Within r²SCAN on HSE06 geometries, N on O's site next to N on O's site in alpha-Al2O3 (R-3c) (charge +1, spin 1/2, about C1 symmetry, nucleus: Al with 5 O at 1.85 to 1.97 Å and 1 N at 2.04 Å, 2.04 Å from the atom with the most spin) is found to have a quadrupole coupling eQVzz/h of ²⁷Al of 2.85 MHz and a net spin on the atom (in its Voronoi cell) of 0.002 electrons.
Within r²SCAN on HSE06 geometries, Nᵢ in wurtzite AlN (P6₃mc, #186) (charge 0, spin 1/2, about Cs symmetry, nucleus: Al with 4 N at 1.84 to 1.88 Å, 2.56 Å from the atom with the most spin, mean of 2 alike) is found to have a quadrupole coupling eQVzz/h of ²⁷Al of 8.04 MHz and a net spin on the atom (in its Voronoi cell) of 0.022 electrons.